Calculated properties

At the HSE06 level, a complex of beryllium on the silicon site and magnesium on the silicon site in 4H-SiC (4H polytype, charge -1, spin 1/2, on the hexagonal site of Si and the hexagonal site of Si, about C1 symmetry, nucleus: Be with 3 C at 1.78 to 1.82 Å, part of the defect, 3.61 Å from the atom with the most spin) (remark: may be spin-contaminated) shows an isotropic hyperfine coupling constant for ⁹Be of -0.60 MHz, a ⁹Be anisotropic hyperfine parameter b (A∥ = a + 2b) of 0.87 MHz, a CQ(⁹Be) of 1.42 MHz, an electric field gradient asymmetry parameter of 0.11, a spin-up minus spin-down electron count in the atom's Voronoi cell of -0.024 electrons and a Np↑ − Np↓ in the atom's PAW sphere of -0.012 electrons.